First-principles data

According to ωB97X-D3(BJ), the gas-phase abstraction Al(CH3CH(CH3)O)(CH3)2 + NH2 → Al(CH3CH(CH3)O)(CH2)(CH3) + NH3 has a r(C–H) of the reacting bond in the first reactant of 1.10 angstrom, a Mayer bond order of the reacting C-H bond in the first reactant of 0.93, a net charge on the Al atom in reactant 1 by Hirshfeld partitioning of 0.61 e and a Hirshfeld charge of the reaction-site C atom in the first reactant of -0.31 e.
According to ωB97X-D3(BJ), the gas-phase reaction Ir[MeC(NMe)2](CO)2 + H → Ir(CH3NC(CH2)NCH3)(CO)2 + H2 (Me-amd: N,N'-dimethylacetamidinate) has a r(C–H) of the reacting bond in the first reactant of 1.10 angstrom, a Mayer bond order of the reacting C-H bond in the first reactant of 0.94, a net charge on the Ir atom in reactant 1 by Hirshfeld partitioning of 0.06 e and a Hirshfeld charge of the reaction-site C atom in the first reactant of -0.10 e.
At the ωB97X-D3(BJ) level, the reactant complex (RC) for the abstraction Ga(C2H5)3(g) + Br(g) → Ga(C2H4)(C2H5)2(g) + HBr(g) (spin doublet) shows a scissile C–H bond distance of 1.10 angstrom, a MBO(C–H) for the bond broken during the reaction of 0.96, a d(Br–H) for the bond formed by the reaction of 3.20 angstrom and a Mayer bond order of the Br–H bond formed in the reaction of 0.00.
At the ωB97X-D3(BJ) level, the gas-phase abstraction Rh(Me-amd)(CO)2 + CH3 → Rh(CH3NC(CH3)NCH2)(CO)2 + CH4 (Me-amd: N,N'-dimethylacetamidinate) shows a r(C–H) of the reacting bond in the first reactant of 1.10 angstrom, a Mayer bond order of the reacting C-H bond in the first reactant of 0.96, a net charge on the Rh atom in reactant 1 by Hirshfeld partitioning of 0.22 e and a Hirshfeld charge of the reaction-site C atom in the first reactant of -0.07 e.
At the ωB97X-D3(BJ) level, the homogeneous gas reaction Al(C2H5)3 + O → Al(CH3CH)(C2H5)2 + OH (abstraction by O) shows a r(C–H) of the reacting bond in the first reactant of 1.11 angstrom, a Mayer bond order of the reacting C-H bond in the first reactant of 0.90, a net charge on the Al atom in reactant 1 by Hirshfeld partitioning of 0.57 e and a Hirshfeld charge of the reaction-site C atom in the first reactant of -0.26 e.
At the ωB97X-D3(BJ) level, the transition state of the gas-phase abstraction Cu(acac)2 + Cl → Cu(CH3C(O)CHC(CH2)O)(acac) + HCl (triplet path; acac: acetylacetonate) shows a breaking C–H bond length of 1.31 angstrom, a Mayer bond order (MBO) of the C–H bond being broken of 0.50, a length of the developing chlorine–hydrogen bond of 1.52 angstrom and a Cl–H Mayer bond order (forming bond) of 0.53.
At the ωB97X-D3(BJ) level, the product complex of the gas-phase abstraction Pt(CH3)2(cod) + O → Pt(cyclo[CH2CH2CHCHCH2CHCHCH])(CH3)2 + OH (triplet; cod: 1,5-cyclooctadiene) shows a scissile C–H bond distance of 3.78 angstrom, a MBO(C–H) for the bond broken during the reaction of 0.00, a d(O–H) for the bond formed by the reaction of 0.97 angstrom and a Mayer bond order of the O–H bond formed in the reaction of 0.96.
According to ωB97X-D3(BJ), the reactant complex of the gas-phase abstraction Ir(Me-amd)(CO)2 + Cl → Ir(CH3NC(CH2)NCH3)(CO)2 + HCl (doublet; Me-amd: N,N'-dimethylacetamidinate) has a scissile C–H bond distance of 1.10 angstrom, a MBO(C–H) for the bond broken during the reaction of 0.93, a d(Cl–H) for the bond formed by the reaction of 3.67 angstrom and a Mayer bond order of the Cl–H bond formed in the reaction of 0.00.
At the ωB97X-D3(BJ) level, the reactant complex of the gas-phase abstraction Sn(N(CH3)2)4 + CH3 → Sn(CH3NCH2)(N(CH3)2)3 + CH4 (spin doublet) shows a scissile C–H bond distance of 1.10 angstrom, a MBO(C–H) for the bond broken during the reaction of 0.95, a d(C–H) for the bond formed by the reaction of 3.02 angstrom and a Mayer bond order of the C–H bond formed in the reaction of 0.00.
At the ωB97X-D3(BJ) level, the product complex of the gas-phase abstraction Ru(C2H5)Cp(CO)2 + O → Ru(CH3CH)Cp(CO)2 + OH (triplet) shows a scissile C–H bond distance of 1.94 angstrom, a MBO(C–H) for the bond broken during the reaction of 0.14, a d(O–H) for the bond formed by the reaction of 1.00 angstrom and a Mayer bond order of the O–H bond formed in the reaction of 0.89.
At the ωB97X-D3(BJ) level, the transition state of the gas-phase oxidative addition Mo(C6H6)(CO)2 + CH4 → MoH(C6H6)(CH3)(CO)2 (singlet path) shows a breaking C–H bond length of 1.65 angstrom, a Mayer bond order (MBO) of the C–H bond being broken of 0.27, a length of the developing molybdenum–carbon bond of 2.29 angstrom, a Mo–C Mayer bond order (forming bond) of 0.76, a length of the developing molybdenum–hydrogen bond of 1.69 angstrom and a Mo–H Mayer bond order (forming bond) of 0.56.
According to ωB97X-D3(BJ), the transition state of the gas-phase abstraction Sc(MeCp)3 + CH3 → Sc(cyclo[C(CH2)CHCHCHCH])(MeCp)2 + CH4 (doublet path) has a breaking C–H bond length of 1.29 angstrom, a Mayer bond order (MBO) of the C–H bond being broken of 0.57, a length of the developing carbon–hydrogen bond of 1.42 angstrom and a C–H Mayer bond order (forming bond) of 0.47.
At the ωB97X-D3(BJ) level, the reactant complex of the gas-phase abstraction Rh(EtCp)(chd) + H → Rh(cyclo[CH2CHCHCHCHCH])(EtCp) + H2 (doublet; chd: 1,3-cyclohexadiene) shows a scissile C–H bond distance of 1.10 angstrom, a MBO(C–H) for the bond broken during the reaction of 0.92, a H–H distance (bond formed in the reaction) of 2.21 angstrom and a Mayer bond index for the H-H bond formed by the reaction of 0.00.
At the ωB97X-D3(BJ) level, the homogeneous gas reaction W(CH3)6 + O → W(CH2)(CH3)5 + OH (abstraction by O) shows a r(C–H) of the reacting bond in the first reactant of 1.10 angstrom, a Mayer bond order of the reacting C-H bond in the first reactant of 0.94, a net charge on the W atom in reactant 1 by Hirshfeld partitioning of 0.64 e and a Hirshfeld charge of the reaction-site C atom in the first reactant of -0.24 e.
According to ωB97X-D3(BJ), the gas-phase oxidative addition of CH4 to RhH(PF3)3 to form RhH2(CH3)(PF3)3 has a product C-H distance for the bond that was broken of 2.53 angstrom, a C-H Mayer BO (cleaved bond, product) of 0.04, a d(Rh–C) of the new bond in the product of 2.15 angstrom, a Mayer bond order (MBO) of the newly formed Rh–C bond in the product of 0.87, a d(Rh–H) of the new bond in the product of 1.58 angstrom and a Mayer bond order (MBO) of the newly formed Rh–H bond in the product of 0.84.
At the ωB97X-D3(BJ) level, the product complex of the gas-phase abstraction Ir(acac)(CO)2 + O → Ir(CH3C(O)CHC(CH2)O)(CO)2 + OH (triplet; acac: acetylacetonate) shows a scissile C–H bond distance of 5.02 angstrom, a MBO(C–H) for the bond broken during the reaction of 0.00, a d(O–H) for the bond formed by the reaction of 0.96 angstrom and a Mayer bond order of the O–H bond formed in the reaction of 0.98.
At the ωB97X-D3(BJ) level, the reactant complex of the gas-phase abstraction Ni(Me-amd)2 + OH → Ni(CH3NC(CH2)NCH3)(Me-amd) + H2O (doublet; Me-amd: N,N'-dimethylacetamidinate) shows a scissile C–H bond distance of 1.10 angstrom, a MBO(C–H) for the bond broken during the reaction of 0.94, a d(O–H) for the bond formed by the reaction of 3.90 angstrom and a Mayer bond order of the O–H bond formed in the reaction of 0.00.
According to ωB97X-D3(BJ), the reactant complex of the gas-phase abstraction Ni(tmeda)Cl2 + Cl → Ni(CH3N(CH2)CH2CH2N(CH3)CH3)Cl2 + HCl (doublet; tmeda: tetramethylethylenediamine) (remark: spin-contaminated) has a scissile C–H bond distance of 1.10 angstrom, a MBO(C–H) for the bond broken during the reaction of 0.94, a d(Cl–H) for the bond formed by the reaction of 2.75 angstrom and a Mayer bond order of the Cl–H bond formed in the reaction of 0.02.
According to ωB97X-D3(BJ), the reactant complex of the gas-phase abstraction Ta((CH3)3CN)(N(CH3)2)3 + CH3 → Ta((CH3)3CN)(CH3NCH2)(N(CH3)2)2 + CH4 (spin doublet) has a scissile C–H bond distance of 1.11 angstrom, a MBO(C–H) for the bond broken during the reaction of 0.95, a d(C–H) for the bond formed by the reaction of 2.96 angstrom and a Mayer bond order of the C–H bond formed in the reaction of 0.00.
At the ωB97X-D3(BJ) level, the transition state of the gas-phase abstraction Pt(acac)2 + CH3 → Pt(CH3C(O)CHC(CH2)O)(acac) + CH4 (doublet path; acac: acetylacetonate) shows a breaking C–H bond length of 1.29 angstrom, a Mayer bond order (MBO) of the C–H bond being broken of 0.56, a length of the developing carbon–hydrogen bond of 1.40 angstrom and a C–H Mayer bond order (forming bond) of 0.49.
According to ωB97X-D3(BJ), the product complex of the gas-phase abstraction Ir(Me-amd)(CO)2 + OH → Ir(CH3NC(CH3)NCH2)(CO)2 + H2O (doublet; Me-amd: N,N'-dimethylacetamidinate) has a scissile C–H bond distance of 3.77 angstrom, a MBO(C–H) for the bond broken during the reaction of 0.00, a d(O–H) for the bond formed by the reaction of 0.97 angstrom and a Mayer bond order of the O–H bond formed in the reaction of 0.97.
According to ωB97X-D3(BJ), the reactant complex of the gas-phase abstraction Ni(dmap)2 + CH3 → Ni(CH3N(CH2)CH2CH(CH3)O)(dmap) + CH4 (doublet; dmap: 1-dimethylamino-2-propoxide) has a scissile C–H bond distance of 1.10 angstrom, a MBO(C–H) for the bond broken during the reaction of 0.95, a d(C–H) for the bond formed by the reaction of 2.79 angstrom and a Mayer bond order of the C–H bond formed in the reaction of 0.02.